Sc6PtSe2 in P-62m, (10-10) surface, 12.9 Å film by DFT-r2SCAN -> density of states within about 0.2 eV of the Fermi energy 0.992 states/eV per atom